DFT results

orthorhombic TaFeSi [Pnma, #62], W dopant on a Ta site, 1 in 8 | HSE06 | density of states within about 0.4 eV of the Fermi level: 0.342 states/eV per atom
TaPt2, (001)-oriented slab, about 10 Å thick, with Ag for the outermost Pt | HSE06 | density of states within about 0.2 eV of the Fermi level: 0.552 states/eV per atom
Pb4SnS5 [C2/m], (010) surface, 8.3 Å film | PBEsol | electron affinity: 3.42 eV
orthorhombic Cd3Se2Te [Fdd2, #43], As dopant on a Se site (site 2 of 3), 1 in 8 | LAK (remark: doubtful: it includes the strain energy of another functional's geometry) | substitution energy: 2.21 eV
SrCaU2O8 [P2/m], N substituting for O (site 2 of 4), 1 in 16 | DD-r2SCANH (remark: doubtful) | calculated widest gap near the Fermi level: 2.268 eV
tetragonal YMn2Si2 [I4/mmm, #139] | vdW-DF-C09 | density of states within about 0.2 eV of the Fermi level: 0.531 states/eV per atom | spin polarisation near the Fermi level: -4.74 % | largest spin moment on one atom: 1.798 μB [experiment: ordered moment 2.4 μB (for Mn)]
orthorhombic antimony oxysulfide (Sb2OS2) [Cmc21, #36], (110) face, 11.1 Å film | HSEsol | calculated band gap: 2.18 eV
trigonal CsPdO6I [P312, #149], neutral Cs self-interstitial, 27-atom cell | HSE06 (remark: doubtful: a hybrid seldom loses a moment, so this one has probably kept a false state from its start) | calculated widest gap near the Fermi level: 3.069 eV | calculated gap between filled and empty levels: 0.000 eV | net spin moment of the cell: 0.000 μB | largest spin moment on one atom: 0.000 μB
tetragonal BaSr2Zn [P4/mmm, #123], (110) face, 5.6 Å film | SOGGA | calculated band gap: 0.00 eV
orthorhombic ordered Cs0.25Rb0.25Li0.5Br [Amm2, #38], I dopant on a Br site (site 2 of 3), 1 in 16 | HSE06 | lattice constant a: 7.808 Å | lattice constant b: 4.473 Å | lattice constant c: 15.66 Å | mean distance from the doped site to its 2 nearest neighbours: 2.833 Å | change in volume per atom: 1.413 %
trigonal NiAu2Sb6 [P-31m, #162], (11-20) face, 10.2 Å film | optB88-vdW | work function: 4.67 eV
monoclinic FeCoNi3Pt3 [C2/m, #12] | MACE-MPA-0 (machine-learned potential) | shear modulus (Hill average): 97.90 GPa | Young's modulus (Hill average): 256.1 GPa | highest zone-centre vibration of the computed cell: 250.6 cm⁻¹ | Poisson's ratio (Hill average): 0.308 | longitudinal speed of sound in a polycrystal: 5.043 km/s | transverse speed of sound in a polycrystal: 2.656 km/s
Rb2MnSe2 [Ibam], neutral Rb interstitial, 30-atom cell | r2SCAN (remark: not the ground state; doubtful: the moment doesn't fit the electron count, so bands are partly filled on this k-mesh) | net spin moment of the cell: 29.11 μB | largest spin moment on one atom: 4.410 μB
CsBiO2 [C2/c], Pb substituting for Bi, 1 in 8 | PBEsol | substitution energy: 1.33 eV
monoclinic Pb3Sn3SeTe5 [P2/m, #10], neutral Sn vacancy (next to 1 Se and 5 Te), 24-atom cell, from the pure elements | HSE06 (remark: doubtful: it includes the strain energy of another functional's geometry) | defect formation energy: 0.95 eV
orthorhombic TiFeSi [Pnma, #62], neutral Fe vacancy, 24-atom cell | r2SCAN | mean outward shift of the defect site's first shell of neighbours: -0.075 Å | largest shift of a host atom: 0.158 Å
Hf2ZrVSe8 [P2/m], neutral Hf vacancy (site 2 of 2), 24-atom cell | r2SCAN (remark: doubtful: the run may have ended in a false, metastable or unconverged electronic or spin state) | net spin moment of the cell: 2.255 μB
triclinic Si5CGe4 [P1, #1], Sb dopant on a Ge site (site 4 of 4), 1 in 12 | rMS-RPBEl | density of states within about 0.4 eV of the Fermi level: 0.097 states/eV per atom
tetragonal YHfNi [P4/nmm, #129], neutral Y self-interstitial, 24-atom cell | PBEsol | density of states within about 0.4 eV of the Fermi level: 0.808 states/eV per atom
tetragonal Ga2GeTe [I-42d, #122], (110) face, 8.4 Å film | HISS | calculated band gap: 1.36 eV
BaSrSe2O6 [R-3], neutral Se interstitial, 30-atom cell, from the pure elements | SevenNet-l3i5 (machine-learned potential) | defect formation energy: 1.80 eV
InAlCl6 [C2] | rVV10 | volume: 24.7 Å³ per atom
cubic NbRhCoGa [F-43m, #216], (110) face, 4.3 Å film | r2SCAN | net moment: 0.01 μB per atom
CrRh4, (110)-oriented slab, about 13 Å thick ({210} on the underlying cubic axes) | r2SCAN (remark: doubtful) | net moment: 0.21 μB per atom
tetragonal Zr2Pd2AlSb [I-42d, #122], (110) face, 8.8 Å film | PBEsol | work function: 3.93 eV
Cd4S3Se [Cm] | PBEsol | volume: 25.4 Å³ per atom
rhombohedral LaRh6Se8 [R-3, #148], N dopant on a Se site (3-fold site), 1 in 16 | HSE06 (remark: doubtful: it includes the strain energy of another functional's geometry) | substitution energy: 2.15 eV
monoclinic Pd2NiTe4 [C2/m, #12] | r2SCAN | density of states within about 0.4 eV of the Fermi level: 0.554 states/eV per atom
orthorhombic ScNiGa2 [Cmcm, #63] | HISS | calculated band gap: 0.00 eV
tetragonal CaMnRuGe2 [I-4m2, #119], (100) face, 6.0 Å film | PBEsol | mean distance to the nearest neighbour: 2.535 Å | distance between the film's outermost nuclei: 4.476 Å | shortest distance between two atoms: 2.366 Å
monoclinic ScPdIn2 [C2/m, #12], Sn dopant on an In site (12-fold site), 1 in 16 | HSE06 | substitution energy: -0.03 eV
orthorhombic Ca3MnN3 [Cmcm, #63], neutral N vacancy (6-fold site), 56-atom cell | r2SCAN+rVV10 (remark: doubtful) | net spin moment of the cell: 0.994 μB